DFT results

Within r2SCAN and r2SCAN+rVV10, In$_3$AsS$_3$ in Cm, monoclinic (remark: signs depend on the cell's orientation) is found to have an electrooptic constant r$_{31}$ of 1.65 pm/V, an electrooptic constant r$_{33}$ of -1.28 pm/V, an electrooptic constant r$_{13}$ of -0.91 pm/V and an electrooptic constant r$_{21}$ of -0.46 pm/V.